First-principles data

## C8H7NdO9 (0 1 0) (P-1), top layer Nd, then HO3, from the bulk band edges
HSE06 results
remark: 4f levels left out
ionization potential: 6.85 eV

## L12 PdCu3 (1 1 0), top layer 2 Cu, then PdCu
r2SCAN results
work function: 4.59 eV

## calcium thiocyanate (C2/c), vacant N site, in equilibrium with the phases into which the crystal would decompose
r²SCAN with HSE06 band edges results
formation energy with Fermi level at valence band top (charge +1): 1.41 eV
formation energy with Fermi level at valence band top (charge 0): 3.47 eV
formation energy with Fermi level at valence band top (charge -1): 6.72 eV
formation energy with Fermi level at valence band top (charge -2): 9.74 eV
formation energy with Fermi level at valence band top (charge -3): 13.87 eV

## scheelite-type strontium molybdate(VI) (I4_1/a), interstitial Sr
r²SCAN with HSE06 band edges results
remark: further charges may be stable
transition level above valence band (+2/+1): 3.62 eV
transition level below conduction band (+2/+1): 1.63 eV
transition level above valence band (+1/0): 4.33 eV
transition level below conduction band (+1/0): 0.92 eV

## berndtite (stannic sulfide) (P-3m1), Fe incorporated on the Sn sublattice
r²SCAN+rVV10 with HSE06 band edges results
remark: further charges may be stable
unpaired electrons (charge +4): 2
unpaired electrons (charge +1): 3
unpaired electrons (charge 0): 2
unpaired electrons (charge -1): 1
unpaired electrons (charge -2): 0.00

## CuTe2Br (P2_1/c)
r²SCAN+rVV10 results
calculated band gap: 0.70 eV
expt.: optical gap = 1.2 eV (single crystal, 298 K, spectral reflectance)

## HoCoGa (1 0 0) (Pnma), top layer Ho, then Co
r2SCAN results
work function: 2.65 eV

## ordered W0.5Mo0.5SeS (P-6m2), Re incorporated on the W sublattice
r²SCAN+rVV10 with HSE06 band edges results
unpaired electrons (charge +1): 0.00
unpaired electrons (charge 0): 1

## Ca5MoN5 (0 1 1) (Pbcm), top layer N, then CaN, Ca, Ca (out of Ca2N) and CaMo
r2SCAN results
tensile surface stress averaged over directions: 0.6 N/m

## orthorhombic calcium titanium trioxide, vacant Ca site
r²SCAN with HSE06 band edges results
remark: By its imaginary polar vibration the perfect crystal would distort at 0 K, and these numbers are for the undistorted form
transition level above valence band (+4/+3): 0.59 eV
transition level below conduction band (+4/+3): 3.34 eV
transition level above valence band (+3/+2): 1.02 eV
transition level below conduction band (+3/+2): 2.90 eV
transition level above valence band (+2/-2): 1.09 eV
transition level below conduction band (+2/-2): 2.83 eV

## ordered Cd0.875Zn0.125Te (F-43m), Al incorporated on the Zn sublattice, in the growth that favours it most
r²SCAN+rVV10 with HSE06 band edges results
formation energy with Fermi level at valence band top (charge +1): -0.90 eV
formation energy with Fermi level at valence band top (charge 0): 0.69 eV

## TlAlI4 (P21/c), (010) surface, ending in I (out of AlI2) over I, AlI (out of AlI2) and I, from the bulk band edges
HSE06 results
ionization potential: 6.95 eV